[HSE12s] trigonal BaTiAsPO₈ (P3, no. 143): calculated band gap = 4.90 eV
[r2SCAN] SrMgAg, (100) film, about 8 Å thick (on the ordered crystal's own axes), with Pt for the outermost Ag: calculated band gap = 0.00 eV
[HSE06+D3] rhombohedral MgSnSi₂O₆ (R3, no. 146): calculated band gap = 4.05 eV
[optPBE-vdW] monoclinic Cs₂KRbTe₂Se₄ (Cm, no. 8): calculated band gap = 0.89 eV
[HSE06] trigonal Pt₂NiCuAl₆ (P3m1, no. 156), (11-20) facet, 6.2 Å slab: calculated band gap = 0.00 eV
[HSE06] trigonal Rh₂Pd (P-3m1, no. 164), (0001) facet, 13.2 Å slab: calculated band gap = 0.00 eV
[HSE06] tetragonal Pb₃SnSe₄ (I4/mmm, no. 139), (100) facet, 6.1 Å slab: calculated band gap = 1.66 eV
[HSE06] tetragonal BaMn₂Ge₂ (I4/mmm, no. 139), (100) facet, 6.0 Å slab: calculated band gap = 0.00 eV
[PBEsol] orthorhombic MgY₃Pd₂CuAl₂ (Amm2, no. 38), (010) facet, 6.2 Å slab: calculated band gap = 0.00 eV
[optPBE-vdW] tetragonal Cs₂CaI₄ (I4/mmm, no. 139), (100) facet, 15.1 Å slab: calculated band gap = 3.34 eV
[MN12-SX] tetragonal InGaP₂ (P4/mmm, no. 123): calculated band gap = 0.00 eV; vs measured: Ga0.5In0.5P (alloy, F-43m): band gap 1.85 eV (direct)
[PBEsol] orthorhombic IrPTe (Pca2₁, no. 29), (010) facet, 6.1 Å slab: calculated band gap = 0.75 eV